* LuSiNO2 (space group Imma): MACE-MPA-0 (machine-learned potential) ΔEf -2.41 eV/atom